When Al₃In₃Ni₂ (P2/m, no. 10) is calculated with vdW-DF-cx (remark: doubtful: the cell and its end members may not have kept one structure), the ΔH_mix relative to NiAl₃ (R3̄m) and NiIn₃ (R3̄m) is 100.6 meV atom⁻¹.